Computed values

* BaHfSb2O8 (space group P-3m1): DFT-PBEsol c33 91.21 GPa, c44 17.54 GPa, Poisson's ratio νH in the Hill approximation 0.332, vL (polycrystal) 4.178 km/s, isotropic aggregate VS 2.097 km/s, θD from the mean sound velocity 268.8 K
* Os2B3 (space group No. 194): DFT-PBEsol c33 929.1 GPa, c44 227.3 GPa, Poisson's ratio νH in the Hill approximation 0.254, vL (polycrystal) 6.718 km/s, isotropic aggregate VS 3.860 km/s, θD from the mean sound velocity 602.3 K